low-density amorphous InGaZnO$_4$ (5.24 g/cm³), O atom (bonded to 2 In and 2 Zn; 2.57 Å from the defect) at interstitial H (charge +1; as a hydroxyl; nearest metals Ga at 2.3 Å, Zn at 2.5 Å, In at 2.6 Å, Ga at 2.8 Å and Zn at 3.4 Å) / HSE06 on r2SCAN geometries (remark: such values missed their lab check; a learned potential made the glass; includes a lasting rearrangement of the glass) / quadrupole coupling C_Q of ¹⁷O -2.62 MHz